{"formula": "HfO2(-111) (monoclinic, hydroxylated, 2.3 terminal OH nm⁻² + 2.3 bridging OH nm⁻²)", "case": "C atom (in C10H24N3W; bonded to 3 H and N; one of 2 alike) of the adsorbed product of the step O-H* + W(NtBu)2(NMe2)2 → O-W(NtBu)2(NMe2)* + HNMe2, 0.76 nm⁻² coverage", "xc": "r2SCAN+rVV10", "remark": "the product may have lower forms", "distance from C to its nearest bonded H neighbour [Å]": 1.09, "longest C–H bond length [Å]": 1.10, "length of the C–N bond [Å]": 1.49, "z − z(top heavy atom of the adsorbate-free surface) [Å]": 1.2}